Simulation summary

purple plague (AuAl$_{2}$), under biaxial strain of -0.8% in the (110) plane / DFT-PBEsol / ρ$_{calc}$: 7.762 g/cm^3 / average nearest-neighbour interatomic distance: 2.589 Å / d$_{min}$(Au–first shell): 2.589 Å / largest Au–ligand distance in the first coordination shell: 2.598 Å / out-of-plane strain normal to (110): 0.871 % [expt.: unstrained AuAl2 (C1, Fm-3m): density = 7.5 g/cm³]
L21 YCu$_{2}$In / DFT-PBEsol / ρ$_{calc}$: 7.855 g/cm^3 / average nearest-neighbour interatomic distance: 2.832 Å / unit-cell parameter a: 6.540 Å / ⟨d⟩ from the Cu site to its 8 NNs: 2.832 Å [expt.: a = 6.601 Å (MnCu2Al type)]